First-principles data

crystal	system	method	remark	log10(rate/s⁻¹) per free site, from the gas at 1 Torr and 150 °C	log10(rate/s⁻¹) per free site, from the gas at 1 Torr and 250 °C	log10(rate/s⁻¹) per free site, from the gas at 1 Torr and 350 °C	log10 of the kinetic constant in s⁻¹ for the adsorbed molecule passing over the barrier at 150 °C	log10 of the kinetic constant in s⁻¹ for the adsorbed molecule passing over the barrier at 250 °C	log10 of the kinetic constant in s⁻¹ for the adsorbed molecule passing over the barrier at 350 °C
amorphous SiO2 (4.1 F nm⁻²)	ligand transfer F* + HI → I* + HF, which hands I to a top Si atom (originally bonded to 3 O and 1 F), 1.45 nm² surface cell	transition-state theory on HSE06-D3(BJ)//r2SCAN+rVV10	r2SCAN+rVV10 missed its lab check on barriers; one patch of a glass that a learned potential made; the surface is metastable, as it has a lower form	-17.2	-13.5	-10.9	-11.8	-7.3	-4.3